Simulation summary

harmonic transition-state theory on RPBE//rev-vdW-DF2 predicts that the reaction Ir(EtCp)(cod)* + O* → Ir(cod)* + cyclo[C(CH2CH3)(O)CHCHCHCH]* on Ir(100) (cod: 1,5-cyclooctadiene) (remark: the path may rise further; only an estimate, as no saddle converged) has a log10 of the forward rate constant in s⁻¹ (200 °C, per site at unit coverages) of 5.9, a log10 of the forward rate constant in s⁻¹ (300 °C, per site at unit coverages) of 7.1, a log10 of the forward rate constant in s⁻¹ (400 °C, per site at unit coverages) of 7.9 and a log10 of the backward rate constant in s⁻¹ (300 °C, per site at unit coverages) of -15.0. r2SCAN on HSE06 geometries gives the Sc_{Hf}-H_{i} associate in HZO [Pc] (polar orthorhombic phase, Hf and Zr in alternate (001) planes, charge -1, spin 1/2, about C1 symmetry, nucleus: Zr with 7 O at 2.05 to 2.25 Å, 3.54 Å from the atom with the most spin) (remark: hardly checked against measurements for such a metal; this charge is never the stable one; much of the isotropic part may be the PAW potential's error; the isotropic part is numerically unsure by about 3 MHz; the orbital term is left out, and may be large; the isotropic part lacks core polarization; in a test radical the isotropic part was over 25% off the all-electron value) an isotropic ⁹¹Zr hyperfine coupling a of -11.1 MHz. r2SCAN+rVV10//rev-vdW-DF2 predicts that Al(C2H5)3 adsorbed on Al-terminated Al3Ta(110) precovered with 7.2 Cl per nm² (1.4 nm² cell) (remark: the same calculation in rev-vdW-DF2 missed its lab check on clean surfaces; the surface itself rearranges; the layer rearranges into a lower form than its reference; an adsorbed state may be short-lived; it may split as it lands; may include a further rebuilding of the surface; it binds differently on the clean surface) has a change in adsorption energy from the clean surface (positive if weaker) of 0.71 eV. DD-r2SCAN predicts that the Si_{Ga}-Zn_{Ga} associate in IGZO [P2/m] (with its cations ordered, net spin 1 μB at charge +1 and 0 μB at charge 0) has a transition level above valence band (+1/0) of 0.96 eV and a transition level below conduction band (+1/0) of 3.13 eV.